DFT-HSE06 run on Cu2MoO5 (C2/m, No. 12) finished: highest vibration at Γ, without the longitudinal shift, in HSE06 = 982 cm⁻¹, strength of the strongest infrared line in HSE06 = 1331 km/mol per formula unit, strength per volume of all the infrared lines in HSE06 = 50.67 km/mol per Å³, share of the strongest infrared line in the strength of all, in HSE06 = 24 %
Boltzmann equation in PET-MAD, on a structure that the potential relaxed and DFT didn't run on chalcopyrite silver aluminum ditelluride, temperature: 300 finished: mean lattice thermal conductivity at 300 K by the Boltzmann equation in a learned potential = 2.37 W/(m K), lattice thermal conductivity in its best direction at 300 K by the Boltzmann equation in a learned potential = 2.43 W/(m K), lattice thermal conductivity in its worst direction at 300 K by the Boltzmann equation in a learned potential = 2.25 W/(m K), ratio of the best direction's lattice thermal conductivity to the worst's at 300 K by the Boltzmann equation in a learned potential = 1.08, mean lattice thermal conductivity with one isotope of each element at 300 K by the Boltzmann equation in a learned potential = 2.38 W/(m K), mean width of the phonons, as a share of their frequency, at 300 K by the Boltzmann equation in a learned potential = 1.82 %